## Pt2ZnSn (space group F-43m, No. 216)
rev-vdW-DF2 results
calculated band gap: 0.00 eV